First-principles data

Ti2SiGe [Pmmm, #47] was studied in PBE, where its DOS within ~0.4 eV of E_F equals 0.663 states/eV per atom. Within PBEsol, a (1 1 0)-oriented c-BN surface (film thickness 3.8 Å) is found to have a computed band-gap energy of 0.39 eV. In the lab, bulk BN (zincblende, F-43m) shows a band gap of 6.4 eV (300 K). Within PBE, ZnCdO2 [Cm, #8] is found to have a shortest interatomic contact of 1.985 Å. a (11-20)-oriented Zn3CdO4 surface [P3m1, #156] (film thickness 8.2 Å) was studied in PBEsol, where its ionization potential equals 5.92 eV. Within MACE-MPA-0 (machine-learned potential), a neutral Ga-on-In antisite (site 2 of 2) in Sc2In2GaN5 [R3m] (30-atom cell, from the pure elements) is found to have a formation energy E_f of -0.41 eV. Within LDA, a (0 0 1)-oriented CuP2 surface [P2_1/c, #14] (film thickness 13.7 Å) (remark: doubtful: it includes the strain energy of another functional's geometry) is found to have a γ_surf of 1.47 J m-2. a (11-20)-oriented GaInAs2 surface [P3m1, #156] (film thickness 8.3 Å) was studied in LAK, where its ionization potential equals 5.39 eV. Within LDA, a (1 0 0)-oriented CuLaSrO4 surface [I4mm, #107] (film thickness 9.5 Å) is found to have a DOS within ~0.2 eV of E_F of 0.351 states/eV per atom. The (010) surface of MoP2 [Cmc21] (16.7 Å film) was studied in vdW-DF2, where its DOS within ~0.2 eV of E_F equals 0.244 states/eV per atom. Within PBE, Al substituting for Ni in Ni [Fm-3m] (1 in 27) is found to have a lattice constant a of 3.525 Å, a ⟨d⟩ from the doped site to its 12 NNs of 2.497 Å and a lattice volume change on a per-atom basis of 0.532 %. a (10-10)-oriented Ag3Ca3P2As surface [P-62m, #189] (film thickness 12.1 Å) was studied in PET-MAD-S 1.6 (machine-learned potential), where its γ_surf equals 1.05 J m-2. Within PBEsol, the neutral Cs vacancy in TiCsF3 [Pm-3m, #221] (relative to the pure elements, supercell of 40 atoms) is found to have a formation energy E_f of 0.44 eV. Within PBE, a neutral native As interstitial in B3Al3P5As [Pmm2, #25] (24-atom supercell) is found to have a largest atomic shift in the host crystal of 1.557 Å. Within MACE-MPA-0 (machine-learned potential), a Te-for-As substitution in Al2AsSb [P-4m2, #115] (substituted fraction x = 1/8) is found to have a ΔE_sub of 0.20 eV. Within r2SCAN+rVV10, NiCo2Si6 [P-3m1, #164] is found to have a DOS within ~0.4 eV of E_F of 0.210 states/eV per atom. Ga2In5Al3As10 [Pm, #6] was studied in PBEsol, where its cell volume per atom equals 25.4 Å³ per atom.